monoclinic hafnium oxide (P2_1/c), P atom occupying a Hf lattice site, μ_tot(q = +1) = 0 μB, μ_tot(q = 0) = 1 μB, q = +1 in a metastable atomic configuration by DD-r²SCAN (remark: one charge is never the lowest (negative U)) -> ΔQ in the one-dimensional configuration coordinate diagram (+1/0) 6.74 amu^½ Å, largest atom displacement on changing charge state, +1/0 0.83 Å
β-silicon nitride (P6_3/m), P atom occupying a Si lattice site, M_tot = 0 μ_B at q = -1, M_tot = 1 μ_B at q = -2 by DD-r²SCAN (remark: it has rearranged away from the named sites; one charge is never the lowest (negative U)) -> ΔQ in the one-dimensional configuration coordinate diagram (-1/-2) 2.93 amu^½ Å, largest atom displacement on changing charge state, -1/-2 0.44 Å
4H-silicon carbide, Nb atom occupying a Si lattice site, at a cubic (k) Si lattice site, total spin moment 1 μB in the 0 charge state and 2 μB in the -1 charge state by HSE06 -> ΔQ in the one-dimensional configuration coordinate diagram (0/-1) 1.43 amu^½ Å, largest atom displacement on changing charge state, 0/-1 0.13 Å
diamond cubic Si (Fd-3m), interstitial Fe next to interstitial H, net spin 2 μB at charge +1 and 3 μB at charge 0, in a metastable form at charge +1 by HISS -> ΔQ in the one-dimensional configuration coordinate diagram (+1/0) 1.44 amu^½ Å, largest atom displacement on changing charge state, +1/0 0.16 Å
α-quartz SiO2 (P3221), interstitial Fe, net spin 3 μB at charge -1 and 2 μB at charge -2, in a metastable form at charge -1 by HSE06 -> ΔQ in the one-dimensional configuration coordinate diagram (-1/-2) 5.01 amu^½ Å, largest atom displacement on changing charge state, -1/-2 0.50 Å
wurtzite gallium nitride (P6_3mc), Cu atom occupying a Ga lattice site, M_tot = 2 μ_B at q = 0, M_tot = 1 μ_B at q = -1 by HISS -> ΔQ in the one-dimensional configuration coordinate diagram (0/-1) 2.49 amu^½ Å, largest atom displacement on changing charge state, 0/-1 0.25 Å